Calculated properties

| crystal | symmetry | theory | bulk modulus B0 [GPa] |
|---|---|---|---|
| Ti-Rh-Pt compound TiRhPt | P6_3/mmc | DFT-r2SCAN | 235 |
| vanadium oxide V8O15 | P-1 | r2SCAN+U | 208 |